First-principles data

| Formula | Space group | System | Functional | Remark | Result | observed |
|---|---|---|---|---|---|---|
| SnS2 | R-3m | sheet, 1 layer | HSE06+D3 | - | valence band maximum below the vacuum level 7.40 eV | SnS2 (P-3m1): ionisation energy = 6.44 eV (single crystal, 300 K, slight surface contamination, possible band bending, XPS) |
| VCo3 | Pm-3m, cubic | Nb-on-Co substitution (Nb_{Co}), Nb doping level: 16.7% | WC | - | N(E) within ~0.4 eV of EF 1.031 states/eV per atom | - |
| Ta6NbWC4N4 | Fmm2, orthorhombic | - | HSE | - | theoretical band-gap energy 0.00 eV | - |
| Ba2TaN3 | C2/c, monoclinic | P-on-N substitution (PN) (site 1 of 4), 1-in-12 replacement | HSE | - | lattice constant a 6.488 angstrom; lattice parameter b 11.73 angstrom; cell parameter along the c axis 13.54 angstrom; average distance from the dopant site to its 2 nearest neighbors 2.392 angstrom; change in cell volume per atom 6.114 % | - |
| IrPt3 | Pm-3m, cubic | neutral H in an interstitial position (H_{i}), Ir-rich environment, 32 atoms per supercell | r2SCAN+SOC | - | defect formation energy 0.74 eV | - |
| Fe4PtNi | - | (110) thin film, approximately 8 Å thick, indexed in the unit cell of the ordered structure | HSE | - | theoretical band-gap energy 0.00 eV | - |
| AgBi2SbTe4 | I4/mmm, tetragonal | - | r2SCAN+D3(BJ)-ATM | - | volume per atom 30.8 Å³/atom | - |
| MoRu5 | Amm2, orthorhombic | - | HSE | - | N(E) within ~0.4 eV of EF 0.662 states/eV per atom | - |
| BaAg4Sb2 | P42/mnm, tetragonal | (100) slab, 12.7 Å thick film | r2SCAN+SOC | - | work function φ 4.21 eV | - |
| KLiZnTe2 | I-4m2, tetragonal | - | GGA-PBEsol | - | volume per atom 27.6 Å³/atom | - |
| Y6As3TeS2 | C2/m, monoclinic | neutral As-site vacancy (VAs) (site 2 of 2), 36-atom simulation cell, with respect to the elemental phases | r²SCAN | - | defect formation energy 4.30 eV | - |
| LaTeO4F | C2/m, monoclinic | (110) slab, 11.8 Å thick film | HSE | - | EA 4.81 eV | - |
| IrRh2Zn | I4/mmm | - | optPBE-vdW | - | N(E) within ~0.2 eV of EF 0.781 states/eV per atom; Fermi velocity averaged over the Fermi surface 3.356 10⁵ m/s | - |
| NiAg11Sn4 | Pmm2, orthorhombic | In-on-Sn substitution (InSn) (site 1 of 4), 1-in-8 replacement | r²SCAN | - | N(E) within ~0.4 eV of EF 0.316 states/eV per atom | - |
| SrMnF6 | R-3m, rhombohedral | (11-20) slab, 3.6 Å thick film | PBEsol+U | - | total magnetic moment per atom 0.38 μB/atom | - |
| MoNi2Si3 | R3m | - | GGA-PBEsol | - | heat of formation -0.31 eV/atom | - |
| TaCu3Zn2 | P4/mmm, tetragonal | neutral Zn on the Cu site (ZnCu) (14-fold site), 24-site supercell | SG4 | - | N(E) within ~0.4 eV of EF 0.392 states/eV per atom | - |
| LaPd8In2 | P-1 | (010) surface, 18.5 Å film | HSE | doubtful: it includes the strain energy of another functional's geometry | surface energy σ 1.21 J/m2 | - |
| Ba3Ti2O6 | I4/mmm, tetragonal | (101) slab, 3.9 Å thick film | PBEsol+DMFT | - | theoretical band-gap energy 0.00 eV | - |
| Mg3La3Ir2Au | P-62m | (10-10) surface, 19.6 Å film | SOGGA | - | work function φ 2.44 eV | - |
| La2GaSi3 | Fmmm | K substituting for La (next to 4 Ga and 8 Si), 12.5% K | GGA-PBEsol | - | N(E) within ~0.4 eV of EF 0.527 states/eV per atom | - |
| AgAt | F-43m, cubic | (110) slab, 9.4 Å thick film | WC | - | valence band maximum below the vacuum level 5.33 eV | - |
| Ca2SnO4 | Pbam, orthorhombic | Mn-on-Sn substitution (MnSn), 1-in-8 replacement | HSE12 | - | theoretical widest band gap in the vicinity of the Fermi level 4.185 eV; theoretical HOMO-LUMO energy gap ΔEHL 4.185 eV; net spin magnetisation per cell 3 μB; maximum local spin moment 2.915 μB | undoped Ca2SnO4 (Pbam): band gap = 5.05 eV |
| AuAg | Pmma, orthorhombic | (100) slab, 11.9 Å thick film | HSE | - | theoretical band-gap energy 0.00 eV | - |